Simulation summary

Within SOGGA, the (11-20) facet of SrCuBi (R3m) (9.1 Å film) is found to have an electron affinity χ of 3.2 eV.
The (101) surface of Cu2O (P43212) (10.5 Å film) was studied in r2SCAN (remark: doubtful: the cells may differ in a second way, such as a distortion that only some of them made, so their differences needn't come from the stated change), where its electron affinity χ equals 4.6 eV. As measured, Cu2O (Pn-3m) has an electron affinity of 3.1 eV (approximate value).
A two-dimensional crystal of GeGaSbSe (P3m1) (1 layer) was studied in HSE12, where its electron affinity χ equals 3.7 eV.
Within r2SCAN, the (110) facet of K3NbO2S2 (Fmm2) (13.7 Å film) is found to have an electron affinity χ of 2.1 eV.